Calculated properties

Q: What does harmonic transition-state theory on RPBE//rev-vdW-DF2 give for the reaction step from AlH3F* and RuOF3* to RuHOF3* and AlH2F* on the Ru(0001) facet (remark: the path may rise further; only an estimate, as no saddle converged)?
A: The log₁₀(k_1/s⁻¹), forward step, per site with θ = 1 for each adsorbed reactant, T = 200 °C is 0.2, the log₁₀(k_1/s⁻¹), forward step, per site with θ = 1 for each adsorbed reactant, T = 300 °C is 2.4, the log₁₀(k_1/s⁻¹), forward step, per site with θ = 1 for each adsorbed reactant, T = 400 °C is 3.9 and the log10 of the reverse rate coefficient in s⁻¹ per surface site at 300 °C, for unit coverages of the reacting species is 7.2.